Simulation summary

According to r²SCAN, Ni$_8$Zn$_3$Hg$_3$Ge$_2$ (space group Amm2, #38) (remark: doubtful: the cell and its end members may not have kept one structure) has a mixing energy relative to Ni$_4$Zn$_3$Ge and Ni$_4$Hg$_3$Ge in the I4/mmm structure of 62.55 meV/atom.